| formula | case | functional | remark | d_min(Cl_ads–Mo_surf) [angstrom] | d_max(Cl–Mo_surf) [angstrom] | height relative to the topmost heavy atom of the surface before adsorption [angstrom] |
|---|---|---|---|---|---|---|
| half-monolayer (2×1) phase of O in triply coordinated sites on Mo(110) | Cl atom (bonded to 3 Mo of the surface) of the adsorbed product of the step TiCl4 → TiCl3* + Cl*, adsorbate coverage of 0.89 per nm² | r²SCAN+rVV10 | the product may have lower forms | 2.50 | 2.59 | 0.8 |